r²SCAN run on an extra Cd atom in hydrogenated amorphous silicon nitride (SiN:H) with 20% H, charge 0, mean over cells' lowest sites (remark: the glass is a bond-switching model) finished: Bader charge of Cd = 0.42 e, net spin moment = 0 μB